LAK on r2SCAN geometries predicts that an O atom (bonded to 2 Ga and 1 Zn; 2.91 Å from the defect) at an O vacancy (charge 0; the missing O was bonded to 2 In and 1 Ga; nearest metals Ga at 1.4 Å, In at 1.7 Å, In at 2.3 Å, Ga at 3.3 Å and Zn at 3.8 Å) in amorphous InGaZnO4 of low density (4.75 g/cm³) (remark: such values missed their lab check; a learned potential made the glass) has a quadrupole coupling C_Q of ¹⁷O of -4.32 MHz.